An O atom (bonded to 2 In and 1 Ga; 2.81 Å from the defect) at an O vacancy holding one H (charge +1; as H on metal; the missing O was bonded to 3 In and 1 Ga; nearest metals In at 1.9 Å, In at 2.1 Å, Ga at 2.4 Å, In at 2.4 Å and Ga at 3.3 Å) in non-crystalline InGaZnO$_4$ was studied in HSE06 on r2SCAN geometries (remark: such values missed their lab check; a learned potential made the glass; includes a lasting rearrangement of the glass), where its quadrupole coupling C_Q of ¹⁷O equals 5.44 MHz.